Computed values

Calculations on the initial uptake of tricarbonyl(trimethylenemethane)ruthenium after the inhibitor trimethoxy(propyl)silane (100 Pa; a full layer wherever it stays) on amorphous Si3N4 with NH2 and NH site densities of 4.3 and 4.3 nm⁻², respectively, vs. amorphous SiO2 with an OH site density of 4.1 nm⁻² (precursor at 10 Pa) with transition-state theory on HSE06-D3(BJ)//r2SCAN+rVV10 (no better than guessing on published processes) (remark: r2SCAN+rVV10 missed its lab check on sticking probabilities; first steps on ideal surfaces, not a film's selectivity; one patch of a glass that a learned potential made; the limits are for a further step that takes 1 s or no time; the reference surface relaxed to a lower form; the slab has a lower form; this approach missed its lab check on selectivity) yield a lower end of the estimated range of log10 of the Si3N4 versus SiO2 uptake-rate ratio at 150 °C of -5.6, a lower end of the estimated range of log10 of the Si3N4 versus SiO2 uptake-rate ratio at 250 °C of -6.3, a lower end of the estimated range of log10 of the Si3N4 versus SiO2 uptake-rate ratio at 350 °C of -5.0, an upper limit of lg(R_Si3N4/R_SiO2) at T = 150 °C of -2.3, an upper limit of lg(R_Si3N4/R_SiO2) at T = 250 °C of 0.5 and an upper limit of lg(R_Si3N4/R_SiO2) at T = 350 °C of 2.7.